First-principles data

r²SCAN predicts that an In atom (neighbours O at 2.06, 2.10, 2.16, 2.28 and 2.29 Å; H at 1.95 Å; nearest metal Ga at 2.99 Å; 1.95 Å from the defect) at an O vacancy holding one H (charge +1; as H on metal; the missing O was bonded to 3 In and 1 Zn; nearest metals In at 2.1 Å, In at 2.1 Å, In at 2.5 Å, Zn at 2.7 Å and Ga at 3.1 Å) in InGaZnO₄ quenched into the amorphous state at 3 K ps⁻¹ (remark: such values missed their lab check, which had only other elements; a learned potential made the glass) has a ¹¹⁵In C_Q of -166 MHz and a quadrupole asymmetry parameter η of 0.73.
LAK on r2SCAN geometries gives an In atom (bonded to 4 O at 1.98 to 2.12 Å) in amorphous indium-gallium oxide (3:1 In:Ga) (defect-free, melt-quenched sample 2) (remark: such values missed their lab check, which had only other elements; a learned potential made the glass) a ¹¹⁵In C_Q of -328 MHz.